B3LYP gives Ag2ZnSiSSe3 (Cm, No. 8) ((001)-plane biaxial strain: -1.2%) a theoretical E_g of 2.3 eV. DFT-PBEsol predicts that SrBi2TiO6 (R3, No. 146) has a theoretical E_g of 2.7 eV. SCAN gives InGa2B2Bi5 (R3m) (+3.6% biaxial strain in the (0001) plane) a theoretical E_g of 0.0 eV. DFT-HSE06 predicts that Au2Ag6P (Immm) has a theoretical E_g of 0.0 eV. HISS gives Y2Al3Si2 (C2/m, No. 12) ((100)-plane biaxial strain: -2.4%) a theoretical E_g of 0.0 eV. HISS predicts that Sr2YScAu4Zn4 (C2/m, No. 12) has a theoretical E_g of 0.0 eV. DFT-HSE06 gives Sc4RuCo (I422, No. 97) (pressure: 2 GPa) a theoretical E_g of 0.0 eV. DFT-HSE06 predicts that ScPtAuAl (F-43m) has a theoretical E_g of 0.0 eV. vdW-DF3-opt2 predicts that C12H18Cd2Cl4N6S2 (P-1, No. 2) has a theoretical E_g of 3.1 eV. DFT-HSE06 predicts that RhNiZnGa (F-43m, No. 216) (+3.6% biaxial (110) strain at constant perpendicular cell length) has a theoretical E_g of 0.0 eV. DFT-HSE06 predicts that Ni5GeSi (P4/mmm) has a theoretical E_g of 0.0 eV. ωB97X predicts that Li4CoSn2S7 (C2) has a theoretical E_g of 7.8 eV.